Computed values

BaPb<sub>3</sub>O<sub>4</sub> (Cmmm) / mBEEF / volume 18.8 Å³ per atom
UNi<sub>2</sub>B<sub>2</sub>C (I4/mmm) / DFT (PBEsol) / magnetic moment 0.00 μB per atom
ScVCr<sub>2</sub>O<sub>6</sub> (R3) / HSE06 hybrid DFT (remark: not the ground state) / largest spin moment on one atom 2.913 μB / median energy of the optical transitions 9.028 eV
YSc<sub>4</sub>Ir<sub>5</sub> (P4/mmm), biaxial ε<sub>∥</sub> = +0.8%, (001) plane / BEEF-vdW (remark: doubtful: the k-mesh, or the interpolation on it, may be too coarse) / energy relative to the unstrained cell 1.958 meV/atom / mean in-plane stress, positive in tension 2.265 GPa